Computed values

DFT (r2SCAN) predicts that a Zn atom (bonded to 5 O; to 4 O without the defect; 3.71 Å from the defect) at interstitial H (charge +1; as a hydroxyl; nearest metals Ga at 2.5 Å, In at 2.7 Å, Zn at 3.0 Å, In at 3.2 Å and Ga at 3.6 Å) in amorphous InGaZnO4 quenched at 270 K/ps (remark: not checked against measurements; a learned potential made the glass; without the cell's charged background, about 0.2 eV higher per unit of positive charge; with the core hole its sign may differ) has an initial-state Zn 1s binding-energy shift (relative to its element's mean in the defect-free film) of -0.32 eV and an initial-state Zn 1s binding-energy shift (relative to the same atom without the defect) of -0.12 eV.